DFT results

amorphous 72.2TiO2·15.5SiO2·9.3GeO2·3.1La2O3 | r²SCAN+rVV10 (remark: a learned potential made the glass; this method failed its lab check; its conductivities tend to be low) | Allen–Feldman κ at 100 K: 0.460 W/(m K) | Allen–Feldman κ at 150 K: 0.660 W/(m K) | Allen–Feldman κ at 200 K: 0.805 W/(m K) | Allen–Feldman κ at 250 K: 0.910 W/(m K) | Allen–Feldman κ at 400 K: 1.09 W/(m K) | Allen–Feldman κ at 500 K: 1.14 W/(m K)